Simulation summary

[AM05] YZrZn4 in F-43m, on the lattice of YZrAl4: average DOS within approximately ±0.2 eV of the Fermi level = 1.257 states/eV per atom
[r²SCAN+D3(BJ)] hexagonal YPdIn in P-62m: V/N = 21.4 Å³ per atom